Calculated properties

r²SCAN on r²SCAN+rVV10 geometries predicts that a surface Zr atom (bonded to 6 O, and to F of the adsorbate; 1.2 Å below the adsorbate-free surface's top heavy atom) beside reacted CF2 (split into CHFO (with OH from the slab, on Zr) and F (on Zr)) on hydroxylated monoclinic ZrO2 (-111) facet with 4.5 μ-OH groups per nm² (coverage 0.75 per nm²) (remark: other products may be lower) has a ground-state QTAIM charge of Zr of 2.71 e and a Q_Bader of Zr (final state, incl. core-hole charge) of 2.78 e.